Na2Sr2PbO5 (P-1)
functional: r2SCAN, at 300 K with vibrations
volume at 300 K with vibrations by r2SCAN: 15.03 Å³ per atom

NH4GeI3 (R3m)
functional: DD-r2SCANH with spin-orbit coupling
calculated band gap: 1.1 eV

AgICl4 (Ibam)
functional: r2SCAN+D4
formation energy: -0.4 eV/atom

ZnGeAsP (Cc)
functional: DD-r2SCANH with spin-orbit coupling
calculated band gap: 1.5 eV

Na2LuScO4 (P2/m)
functional: DFT-HSE06
static dielectric constant: 15

CaPdGe (Pnma)
functional: DFT-r2SCAN
volume: 20 Å³/atom

AlP (P42/mnm)
functional: PBEsol, quasi-harmonic to first order
mean linear thermal expansion at 300 K by PBEsol: 2.5 10⁻⁶/K
mean linear thermal expansion from 300 to 1000 K by PBEsol: 3.6 10⁻⁶/K
mean Grüneisen parameter at 300 K by PBEsol: 0.36
experiment: AlP (zinc blende, F-43m): linear thermal expansion coefficient 4.5 10⁻⁶/K

TaMoSe4 (Cm)
functional: r2SCAN+rVV10
net magnetic moment: 0.0 μB/atom